Computed values

[r²SCAN+DMFT at 600 K with a fixed double counting, paramagnetic] ZrTi3C2 [P-3m1]: charge gap of the paramagnetic DMFT solution = 0.0 eV, m*/m_band (DMFT) = 1.10, Sommerfeld coefficient γ per formula unit from DMFT = 9.0 mJ/(mol K²), largest single-axis instantaneous local moment from dynamical mean-field theory = 1.53 Bohr magnetons, largest long-lived local moment along one axis in paramagnetic DMFT = 0.09 Bohr magnetons
[r²SCAN+rVV10] Bi3ScAs4 [Pmn2_1]: magnetization M = 0.00 μB/atom
[r²SCAN+DMFT at 600 K with a fixed double counting] MnHfCa2C2N2 [P6_3/mmc], double counting: fixed, bands: r2scan, kelvin: 600: relative DMFT spectral weight of the magnetic ions at the poorer gap edge (taken as 0 for no gap or a gap set by a wide band) = 0.00 %
[r²SCAN] ZrAl2MgN4 [R-3m]: formation energy from the elements = -1.44 eV atom⁻¹